Simulation summary

compound  case  theory  remark  result
bare (111)-oriented copper surface  ordered monolayer of the alkyne C6H10 (R-C≡CH → RCC* + ½ H2, R = butyl), 1-molecule cell, 4.55 molecules/nm²  optB88-vdW on rev-vdW-DF2 geometries  not checked against measurements  reaction energy per molecule (from the uncoated surface and the gas, negative if favourable) -1.02 eV
bare (110)-oriented molybdenum surface  ordered monolayer of the thiol C12H10S (R-SH → RS* + ½ H2, R = biphenyl-4-yl), 1-molecule cell, 3.58 molecules/nm²  rev-vdW-DF2  not checked against measurements  reaction energy per molecule (from the uncoated surface and the gas, negative if favourable) -3.22 eV; reaction energy per area (from the uncoated surface and the gas, negative if favourable) -11.5 eV/nm²; work function of the uncoated surface 4.86 eV
α-quartz SiO2(0001) with 9.7 geminal silanols per nm²  ordered monolayer of the aminosilane C22H49NSi (O-H* + R-SiMe2(NMe2) → O-SiMe2R* + HNMe2, R = octadecyl), 2.44 molecules per nm², 2 per cell  optB88-vdW on rev-vdW-DF2 geometries  not checked against measurements  reaction energy per molecule (from the uncoated surface and the gas, negative if favourable) -2.45 eV
bare α-Al2O3(0001)  ordered monolayer of the thiol C12H23F3S (R-SH → RS* + H*, R = 12,12,12-trifluorododecyl, H* on a surface anion), 3.83 molecules per nm², 3 per cell  optB88-vdW on rev-vdW-DF2 geometries  not checked against measurements; includes a rearrangement of the surface; a surface atom has sunk, which raises the work function, and another form may be as low  reaction energy per molecule (from the uncoated surface and the gas, negative if favourable) -2.79 eV